compound & system & method & remark & base-10 logarithm of the reaction rate in s⁻¹ per unoccupied site, starting from the gaseous reactant at 1 Torr and 25 °C & base-10 logarithm of the reaction rate in s⁻¹ per unoccupied site, starting from the gaseous reactant at 1 Torr and 250 °C & base-10 logarithm of the reaction rate in s⁻¹ per unoccupied site, starting from the gaseous reactant at 1 Torr and 600 °C & log10 of the rate constant in s⁻¹ for reaction from the adsorbed state at 25 °C & log10 of the rate constant in s⁻¹ for reaction from the adsorbed state at 250 °C & log10 of the rate constant in s⁻¹ for reaction from the adsorbed state at 600 °C \\
\hline
amorphous SiO2 with 4.1 OH per nm² & etch step (*O)3SiF + H2S(g) → (*O)2SiF(SH) + *OH (H2S breaking the Si-O back bond), at the Si that starts bonded to F at 1.58, O at 1.60, O at 1.61 and O at 1.63 Å, whose 1.63 Å bond breaks, 1.45 nm² cell & transition-state theory on HSE06-D3(BJ)//r2SCAN+rVV10 with a ωB97M-V cluster correction & r2SCAN+rVV10 missed its lab check on barriers; one patch of a glass that a learned potential made; one site of one small amorphous model; the reference surface relaxed to a lower form; the surface is metastable, as it has a lower form & -26.4 & -14.3 & -7.6 & -23.0 & -8.2 & -0.3 \\